Simulation summary

- Ta2Se in #129, substitutional Sb impurity at the Ta site (Sb(Ta)) (13-fold site), with 25% antimony: HSE06+D3(BJ) (remark: doubtful: the average over energy may be far from the value at the Fermi level itself, and can even change the other way) density of states within about 0.4 eV of the Fermi level 0.440 states/eV per atom